DFT-PBEsol predicts that the (100) ordered Sb2Se0.5Te2.5 surface [Imm2] (6.5 Å film) has a work function of 4.52 eV. DFT-PBEsol gives a (001) film of HfNb2Ge (about 8 Å thick (on the ordered crystal's own axes), with V for the outermost Nb) a work function of 4.20 eV.